* Σ13(510) grain boundary in copper with carbon replacing the host atom at the compressed site: r²SCAN excess free volume 0.400 Å, grain boundary specific resistivity 0.386 fΩ m²